r2SCAN gives WMo3 (Cm) a K0 of 284 GPa.
r2SCAN predicts that Ga3CoYGe (I4mm, #107) has a K0 of 97 GPa.
r2SCAN predicts that GaRb3F6 (P-1, #2) has a K0 of 39 GPa.
r2SCAN predicts that Ba2PdSn3 (Fmmm) has a K0 of 43 GPa.